At the r²SCAN level, ZrO2 in P42/nmc (tetragonal structure, in shear on (010) along [001], other stresses relaxed) shows a lowest phonon frequency (over a small supercell's wavevectors without the translations, negative if imaginary, at 5.2% shear strain) of 2.65 THz.
According to r2SCAN+rVV10, a gain peak (mostly the bend of CH bonded to two C; the higher in wavenumber of 2 such) in the infrared difference spectrum (after less before, reacting groups only, field normal to the surface, 20 cm-1 line width) of the step aniline → NHPh* + H* (aniline dissociates at a bond to H) on bare Cu(111) (0.9 nm² cell) (remark: not checked against measurements; the product may have lower forms) has an infrared intensity gained (per cell, as that of one line of the same height) of 3.8 km/mol.
At the HSE06 level, S substituting for F (S_F) in alpha-aluminium fluoride in R-3c, No. 167 (remark: an unsure finite-size correction; the carriers may be the host's own; a charge may not be stable; the host's gap may be too narrow; not checked against measurements) shows a transition level above valence band (+5/+4) of 1.18 eV and a transition level below conduction band (+5/+4) of 9.35 eV.
According to r²SCAN, an In atom (with a share of the trapped electrons; neighbours O at 2.19, 2.20, 2.30, 2.32 and 2.32 Å; nearest metal In at 3.04 Å; 2.42 Å from the defect) at interstitial H (charge -1; as a hydroxyl; nearest metals In at 2.3 Å, Zn at 2.3 Å, In at 2.4 Å, In at 2.5 Å and In at 2.9 Å) in amorphous In-Zn-O with In:Zn = 2:1 (remark: a learned potential made the glass; it may ionize in a larger cell; metals trap two of the electrons, and in HSE06 such forms are almost never as stable as charge +1; includes a lasting rearrangement of the glass) has a gain of s electrons in the atom's sphere (relative to the same atom without the defect) of 0.10.
At the r²SCAN level, a Zn atom (bonded to 5 O; 3.22 Å from the defect) at interstitial H (charge +1; as a hydroxyl; nearest metals Ga at 2.3 Å, Zn at 2.4 Å, Ga at 2.8 Å, In at 3.1 Å and Zn at 3.2 Å) in a-InGaZnO (In:Ga:Zn = 4:2:3) (remark: not checked against measurements; a learned potential made the glass; without the cell's charged background, about 0.2 eV higher per unit of positive charge; with the core hole its sign may differ) shows an initial-state Zn 1s binding-energy shift (relative to its element's mean in the defect-free film) of -0.72 eV and an initial-state Zn 1s binding-energy shift (relative to the same atom without the defect) of 0.02 eV.
At the HSE06 on r2SCAN geometries level, an O atom (bonded to 4 Zn at 1.94 to 2.02 Å) in a-InGaZnO (In:Ga:Zn = 1:1:4) (quenched, defect-free, sample ID 2) (remark: such values missed their lab check; a learned potential made the glass) shows a quadrupole coupling C_Q of ¹⁷O of 2.72 MHz.
According to optB88-vdW//rev-vdW-DF2, an adlayer of CN on W(110) (1.14 nm² cell) (remark: a forced packing, past saturation) has a mean formation energy per adsorbate (7.9 per nm², against CH4(g), NH3(g) and H2(g)) of 1.08 eV.
According to transition-state theory on PBE0-D3(BJ), the gas-phase reaction Ru(EtCp)(dmpd) + H2 → Ru(dmpd)H + EtCpH (dmpd: 2,4-dimethylpentadienyl) (remark: not checked against measurements; the saddle lies below the separated products; oxidative addition wasn't searched) has a log10 of the rate per molecule in s⁻¹ under 100 Pa of the co-reactant (200 °C) of -20.8, a log10 of the rate per molecule in s⁻¹ under 100 Pa of the co-reactant (300 °C) of -15.3 and a log10 of the rate per molecule in s⁻¹ under 100 Pa of the co-reactant (400 °C) of -11.4.
At the ωB97M-V//ωB97X-D3(BJ) level, the gas-phase dissociation Ta(NtBu) → Ta + NtBu (remark: not checked against measurements; unsure, as CCSD(T) disagrees; an atom's spin-orbit lowering may be too small) shows a bond dissociation energy at 0 K of 5.51 eV.
According to transition-state theory on optB88-vdW//r2SCAN+rVV10, the reaction O-H* + HfCp(NMe2)3 → O-Hf(C5H5)(NMe2)2* + HNMe2 (HfCp(NMe2)3 = (cyclopentadienyl)tris(dimethylamido)hafnium) at a full inhibitor layer of pivalic acid (bound by tBuCOOH + OH* → C5H9O2* + H2O; 3.3 per nm²) on OH-terminated amorphous HfO2 (6.7 OH nm⁻²) (1.19 nm² slab cell, gas phase at 10 Pa) (remark: not checked against measurements; a surface atom is drawn up, over an unknown barrier; an unconfirmed saddle; one patch of a glass that a learned potential made; with estimated vibrations) has a log10 of the net rate per site in s⁻¹, ignoring competing reactions (150 °C) of -27.0, a log10 of the net rate per site in s⁻¹, ignoring competing reactions (250 °C) of -23.2 and a log10 of the net rate per site in s⁻¹, ignoring competing reactions (350 °C) of -20.7.
At the HSE06 on r2SCAN+rVV10 geometries level, a 4-layer stack of H-MoTe2 in AbA CaC AbA BaB stacking (bottom-up stacking notation, uppercase anions) (remark: not checked against measurements) shows a valence band maximum relative to the vacuum above (at Γ) of -5.163 eV, a share of the valence band maximum on layer 1 from the bottom of 5 %, a share of the valence band maximum on layer 2 from the bottom of 26 %, a share of the valence band maximum on layer 3 from the bottom of 50 %, a share of the valence band maximum on layer 4 from the bottom of 18 % and a conduction band minimum relative to the vacuum above (at 0.60 of the way from Γ to K) of -3.817 eV.
According to LAK, BaMg4Si3 in P4/mmm (r2SCAN structure) (remark: its Fermi surface is small, so slight doping could change this greatly) has a mean Fermi velocity of 3.51 ×10⁵ m/s.
At the r²SCAN level, an O atom (bonded to 1 Ga and 3 Zn; 2.61 Å from the defect) at an O vacancy holding one H (charge -1; as H on metal; the missing O was bonded to 2 Ga and 1 Zn; nearest metals Ga at 1.8 Å, Zn at 2.0 Å, Ga at 2.4 Å, Zn at 2.5 Å and Zn at 3.1 Å) in a-InGaZnO (In:Ga:Zn = 1:3:6) (remark: such values missed their lab check; a learned potential made the glass; it may ionize in a larger cell; metals trap two of the electrons, and in HSE06 such forms are almost never as stable as charge +1) shows a quadrupole coupling C_Q of ¹⁷O of 1.95 MHz and a field-gradient asymmetry η of 0.68.
According to transition-state theory on r2SCAN+rVV10, the reaction MoCl5 → MoCl4* + Cl* on native cobalt oxide, modelled as wurtzite CoO(0001) with 5.7 bridging OH/nm² (1.40 nm² slab cell, gas phase at 10 Pa) (remark: this method missed its lab check on sticking probabilities; a higher saddle may lie on the way; a lower path may exist; includes a rearrangement of the surface; its electronic state is in doubt; other bonds change too; the product can fall back, so it assumes a further step that takes 1 s) has a log10 of the net rate per site in s⁻¹, ignoring competing reactions (150 °C) of -0.9, a log10 of the net rate per site in s⁻¹, ignoring competing reactions (250 °C) of -0.7, a log10 of the net rate per site in s⁻¹, ignoring competing reactions (350 °C) of -0.6 and a log10 of the net rate per site in s⁻¹, ignoring competing reactions (450 °C) of -0.5.
According to r²SCAN, P21/c-phase ZrO2 doped with germanium (3.12% of cations) and containing uncompensated oxygen vacancies (1.56% of oxygen sites) (relaxed lattice parameters and positions (zero stress), one Zr31GeO63 SQS, no configurational averaging) (remark: not checked against measurements) has a mean static permittivity (at fixed strain) of 20.0, a mean optical permittivity of 4.89, a lowest principal static permittivity (at fixed strain) of 16.8, a middle principal static permittivity (at fixed strain) of 20.9 and a highest principal static permittivity (at fixed strain) of 22.3.
According to harmonic transition-state theory on rev-vdW-DF2, CH3CO(ads) → CH2CO(ads) + H(ads) on the Ni(111) surface (remark: this method missed its lab check on barriers) has a log10 of the forward rate constant in s⁻¹ (200 °C) of 5.4, a log10 of the forward rate constant in s⁻¹ (300 °C) of 6.6, a log10 of the forward rate constant in s⁻¹ (400 °C) of 7.5 and a log10 of the backward rate constant in s⁻¹ (300 °C, per site at unit coverages) of 7.9.